Computed values

[r2SCAN+U shifted to the HSE06 gap] K4CoO4 (P42/nmc): photon energy at which the direct absorption coefficient reaches 1 μm⁻¹ = 3.37 eV, theoretical absorption onset energy minus bandgap = 0.01 eV, photon energy at which the direct absorption coefficient reaches 10 μm⁻¹ = 3.42 eV, direct absorption coefficient at 589 nm = 0.00 per μm, ideal solar cell efficiency η (thickness L = 0.5 μm, direct absorption) = 1.6 %